Simulation summary

At the DFT (LDA) level, perovskite BaZrO3 with 2 Y for Ba and 1 Ba vacancy in 8 formula units (lowest arrangement found, stress-free, space group Pmm2, pseudocubic axes a ≤ b ≤ c) (remark: the same calculation in PBEsol on the r2SCAN+rVV10 structure missed its lab check) shows an optical permittivity along a of 4.77, an optical permittivity along b of 4.87 and an optical permittivity along c of 4.86.
According to DFT (LDA), perovskite KTaO3 with 6 Ta replaced by Nb in a supercell of 8 formula units (one quasirandom supercell, relaxed to zero stress, Cm, pseudocubic axes chosen so that a ≤ b ≤ c) (remark: the same calculation in PBEsol on the r2SCAN+rVV10 structure missed its lab check; one mode may be slightly unstable) has an optical permittivity along a of 5.86, an optical permittivity along b of 5.86 and an optical permittivity along c of 5.71.
At the PBEsol on r2SCAN+rVV10 geometries level, perovskite CaTiO3 with 1 Ca replaced by Cd in a supercell of 8 formula units (σ = 0, Pm, pseudocubic axes sorted a ≤ b ≤ c) (remark: this method missed its lab check) shows an optical permittivity along a of 6.35, an optical permittivity along b of 6.36 and an optical permittivity along c of 6.20.
According to DFT (LDA), anatase-type TiO2 with Ti-site co-doping by 1 Zn and 1 W per 16 formula units (lowest-energy configuration found, zero stress, space group Pmm2, ideal anatase axes a ≤ b) (remark: the same calculation in PBEsol on the r2SCAN+rVV10 structure missed its lab check) has an optical permittivity along a of 6.74, an optical permittivity along b of 6.70 and an optical permittivity along c of 6.03.
According to PBEsol on r2SCAN+rVV10 geometries, an anatase TiO2 supercell of 16 formula units with 1 In substituting for Ti and 1 Cl for O (stress-free Pm cell, most stable ordering found, in the frame of the ideal anatase cell with a ≤ b) (remark: this method missed its lab check) has an optical permittivity along a of 6.75, an optical permittivity along b of 6.42 and an optical permittivity along c of 6.12.
At the DFT (LDA) level, perovskite PbTiO3 ((110) film at +2% biaxial strain, space group P1, pseudocubic axes a ≤ b) (remark: the same calculation in PBEsol on the r2SCAN+rVV10 structure missed its lab check; one mode may be slightly unstable) shows an optical permittivity along a of 7.63, an optical permittivity along b of 7.33 and an optical permittivity along c of 7.30.
At the DFT-PBEsol level, a rutile TiO2 supercell (16 formula units) with 2 Al and 1 Mo substituting for Ti atoms (most stable ordering identified (Cm), optimized at zero stress, undistorted rutile axes labeled so that a ≤ b) (remark: the same calculation in PBEsol on the r2SCAN+rVV10 structure missed its lab check) shows an optical permittivity along a of 6.76, an optical permittivity along b of 6.76 and an optical permittivity along c of 8.04.
According to DFT-PBEsol, Ca/Zr co-doped BaTiO3 perovskite (1 Ca replacing Ba and 1 Zr replacing Ti per 8 f.u.) (single quasirandom supercell, fully relaxed at zero pressure, R3m phase, pseudocubic lattice parameters a ≤ b ≤ c) (remark: the same calculation in PBEsol on the r2SCAN+rVV10 structure missed its lab check) has an optical permittivity along a of 5.71, an optical permittivity along b of 5.71 and an optical permittivity along c of 5.71.
According to DFT (LDA), Dy-doped rutile TiO2 with 1 Dy replacing Ti and 1 interstitial H per 16 formula units (most stable ordering identified (P1), optimized at zero stress, undistorted rutile axes labeled so that a ≤ b) (remark: the same calculation in PBEsol on the r2SCAN+rVV10 structure missed its lab check; the rutile cell can't hold a distortion that may lower it) has an optical permittivity along a of 6.96, an optical permittivity along b of 6.98 and an optical permittivity along c of 8.14.
According to DFT-PBEsol, perovskite BaTiO3 with 2 substitutional N_O and 1 V_O in 8 formula units (zero-stress geometry in P1, lowest-energy atomic arrangement found, axes chosen so that apc ≤ bpc ≤ cpc) (remark: the same calculation in PBEsol on the r2SCAN+rVV10 structure missed its lab check) has an optical permittivity along a of 6.31, an optical permittivity along b of 6.26 and an optical permittivity along c of 6.02.
At the DFT-PBEsol level, Sr/Hf co-doped BaTiO3 perovskite (2 Sr replacing Ba and 2 Hf replacing Ti per 8 f.u.) (one quasirandom supercell, relaxed to zero stress, Cm, pseudocubic axes chosen so that a ≤ b ≤ c) (remark: the same calculation in PBEsol on the r2SCAN+rVV10 structure missed its lab check) shows an optical permittivity along a of 5.55, an optical permittivity along b of 5.55 and an optical permittivity along c of 5.26.
At the DFT-PBEsol level, SrZrO3 perovskite with 1 Zn on Zr sites and 1 oxygen vacancy per 8 f.u. (zero-stress geometry in P1, lowest-energy atomic arrangement found, axes chosen so that apc ≤ bpc ≤ cpc) (remark: the same calculation in PBEsol on the r2SCAN+rVV10 structure missed its lab check) shows an optical permittivity along a of 4.54, an optical permittivity along b of 4.59 and an optical permittivity along c of 4.60.
At the DFT (LDA) level, a periodic (101) heterostructure of rutile-structured TiO2 and SnO2 (Pc phase at zero stress, repeating sequence of 1 and 3 cation layers, referred to the undistorted rutile axes) (remark: the same calculation in PBEsol on the r2SCAN+rVV10 structure missed its lab check) shows an optical permittivity along a of 4.85, an optical permittivity along b of 4.93 and an optical permittivity along c of 5.39.
At the DFT (LDA) level, a (111) superlattice of rock-salt MgO and ZnO (3 and 1 cation planes in turn, stress-free, space group R-3m, pseudocubic axes a ≤ b ≤ c) (remark: the same calculation in PBEsol on the r2SCAN+rVV10 structure missed its lab check) shows an optical permittivity along a of 3.49, an optical permittivity along b of 3.49 and an optical permittivity along c of 3.49.
According to PBEsol on r2SCAN+rVV10 geometries, Ruddlesden-Popper Sr5Ti4O13 with 1 K for Sr and 1 Ta for Ti in 2 formula units (lowest arrangement found, stress-free, space group C2, the ideal Ruddlesden-Popper cell's axes a ≤ b) (remark: this method missed its lab check) has an optical permittivity along a of 5.62, an optical permittivity along b of 5.62 and an optical permittivity along c of 5.21.
At the DFT (LDA) level, rutile-phase TiO2 in which, per 12 formula units, Sb occupies 4 of the Ti sites and 1 Ti site is left empty (lowest arrangement found, stress-free, space group Pmm2, the ideal rutile cell's axes a ≤ b) (remark: the same calculation in PBEsol on the r2SCAN+rVV10 structure missed its lab check; the rutile cell can't hold a distortion that may lower it) shows an optical permittivity along a of 5.67, an optical permittivity along b of 5.67 and an optical permittivity along c of 6.42.
According to PBEsol on r2SCAN+rVV10 geometries, a rock-salt CaO supercell with 4 of its 16 Ca atoms replaced by Zn (one special quasirandom structure, stress-free, space group P1, pseudo-cubic axes ordered a ≤ b ≤ c) (remark: this method missed its lab check; functionals give different space groups) has an optical permittivity along a of 4.23, an optical permittivity along b of 4.23 and an optical permittivity along c of 4.21.
According to PBEsol on r2SCAN+rVV10 geometries, Sr/Hf co-doped CaTiO3 perovskite (1 Sr replacing Ca and 1 Hf replacing Ti per 8 f.u.) (one special quasirandom structure, stress-free, space group P1, pseudo-cubic axes ordered a ≤ b ≤ c) (remark: this method missed its lab check) has an optical permittivity along a of 5.95, an optical permittivity along b of 5.85 and an optical permittivity along c of 5.87.
At the PBEsol on r2SCAN+rVV10 geometries level, perovskite BaZrO3 with 4 Zr replaced by Sn in a supercell of 8 formula units (single quasirandom supercell, fully relaxed at zero pressure, P42/mmc phase, pseudocubic lattice parameters a ≤ b ≤ c) (remark: this method missed its lab check) shows an optical permittivity along a of 4.77, an optical permittivity along b of 4.77 and an optical permittivity along c of 4.78.
According to DFT (LDA), a perovskite (SrZrO3)_8 cell with Sc occupying 1 and Ta occupying 1 of the Zr positions (lowest-energy configuration found, zero stress, space group P-1, pseudocubic axes with a ≤ b ≤ c) (remark: the same calculation in PBEsol on the r2SCAN+rVV10 structure missed its lab check) has an optical permittivity along a of 4.67, an optical permittivity along b of 4.70 and an optical permittivity along c of 4.71.
At the DFT-PBEsol level, anatase TiO2 with 3 P for Ti and 1 Li for Ti in 16 formula units (lowest arrangement found, stress-free, space group P1, the ideal anatase cell's axes a ≤ b) (remark: the same calculation in PBEsol on the r2SCAN+rVV10 structure missed its lab check) shows an optical permittivity along a of 5.29, an optical permittivity along b of 5.14 and an optical permittivity along c of 4.91.
According to DFT-PBEsol, In/F co-doped SrZrO3 perovskite (1 In replacing Zr and 1 F replacing O per 8 f.u.) (zero-stress geometry in P1, lowest-energy atomic arrangement found, axes chosen so that apc ≤ bpc ≤ cpc) (remark: the same calculation in PBEsol on the r2SCAN+rVV10 structure missed its lab check) has an optical permittivity along a of 4.55, an optical permittivity along b of 4.55 and an optical permittivity along c of 4.44.